First-principles data

Zr5NiSb3 (P63/mcm), Zn substituting for Ni, 1 in 4; r2SCAN+rVV10; density of states N(E) averaged over approximately EF ± 0.4 eV: 0.575 states/eV per atom
ScPd₁₄Au (P4/mmm, tetragonal), neutral V(Pd) center (site 3 of 5), 32-atom supercell; DFT (LDA); density of states N(E) averaged over approximately EF ± 0.4 eV: 1.365 states/eV per atom
Sc5PdNi4 (P4/mmm), neutral Ni vacancy (site 2 of 2), 40-atom cell; r2SCAN+rVV10; density of states N(E) averaged over approximately EF ± 0.4 eV: 0.662 states/eV per atom
In₅GaS₈ (I4̄, tetragonal); DFT (PBEsol); density of states N(E) averaged over approximately EF ± 0.4 eV: 0.242 states/eV per atom
MgTi5N6 (C2/m), W substituting for Ti (site 3 of 3), 1 in 15; DFT (r2SCAN); density of states N(E) averaged over approximately EF ± 0.4 eV: 0.302 states/eV per atom
MnAu₅In (P4/mmm, tetragonal), Ga(In) center, site fraction 1/4; HISS; density of states N(E) averaged over approximately EF ± 0.4 eV: 0.265 states/eV per atom; spin polarization near the Fermi level: -8.64 %; cell spin magnetic moment: 19.37 Bohr magnetons; highest spin moment of any atom: 4.695 Bohr magnetons
Hf₃Ni₇ (P1̄, triclinic), Ti(Hf) center (12-fold site), x_Ti = 8.33%; hybrid DFT (HSE06); density of states N(E) averaged over approximately EF ± 0.4 eV: 0.418 states/eV per atom
BaIn4Bi2 (P42/mnm); v2-sregTM; density of states N(E) averaged over approximately EF ± 0.4 eV: 0.482 states/eV per atom
PdGeTe (P213), neutral Ge-on-Te antisite, 24-atom cell; DFT (r2SCAN); density of states N(E) averaged over approximately EF ± 0.4 eV: 0.342 states/eV per atom
YPtAu2 (I-4m2), neutral Pt vacancy, 36-atom cell; r2SCAN+SOC; density of states N(E) averaged over approximately EF ± 0.4 eV: 0.350 states/eV per atom
BaPt₂Sb₂ (C2/m, monoclinic); BLYP; density of states N(E) averaged over approximately EF ± 0.4 eV: 0.512 states/eV per atom
CaCu₆As₂ (P4/mmm, tetragonal), neutral Bᵢ center, 36-atom supercell; DFT (PBEsol); density of states N(E) averaged over approximately EF ± 0.4 eV: 0.318 states/eV per atom
Ag₄GaSn (C2/m, monoclinic); HISS; density of states N(E) averaged over approximately EF ± 0.4 eV: 0.251 states/eV per atom
Pd4CdGa (P1); DFT (r2SCAN); density of states N(E) averaged over approximately EF ± 0.4 eV: 0.315 states/eV per atom; ΔH_mix relative to Pd₂Cd (C2/m) and Pd₂Ga (C2/m): 5.313 meV/atom
Ca2ScAg3 (P4/mmm); HSE12s; density of states N(E) averaged over approximately EF ± 0.4 eV: 0.619 states/eV per atom; modulus of rigidity (Hill average): 16.37 GPa; Young's modulus (Voigt–Reuss–Hill average): 43.66 GPa; C11: 58.86 GPa; C12: 39.88 GPa; C13: 31.27 GPa
PtAg₃ (Pm3̄m, cubic), Ni(Ag) center, site fraction 1/24; DFT (PBEsol); density of states N(E) averaged over approximately EF ± 0.4 eV: 0.469 states/eV per atom; spin polarization near the Fermi level: -10.54 %; cell spin magnetic moment: 0.512 Bohr magnetons; highest spin moment of any atom: 0.376 Bohr magnetons